Simulation summary

(11$\bar{2}$0)-oriented LaFe surface (R$\bar{3}$m, rhombohedral), 7.9 Å slab | WC (remark: doubtful: it includes the strain energy of another functional's geometry) | surface energy: 1.44 J/m²
lautite (CuAsS), (110) surface plane, 7.1 Å slab | vdW-DF-cx (remark: doubtful: it includes the strain energy of another functional's geometry) | surface energy: 0.78 J/m²